r2SCAN+rVV10 predicts that the reaction Ti-O + NH3 → Ti-NH2 + H-O of one molecule with one Ti-O bond in TiO2 (amorphous) (FS of the reaction at a single 1.92 Å bond chosen for low ETS, 5 O around the attacked Ti and 3 Ti around the leaving O, its other bonds at 105° and 114° to this one) (remark: a learned potential made the glass; other bonds change too; the attacked bond doesn't fully break) has a Bader charge of the attacked Ti of 2.32 e, a Bader charge of the leaving O of -1.31 e, a Bader charge of the molecule's N of -1.33 e and a Bader charge of the transferred H of 0.66 e.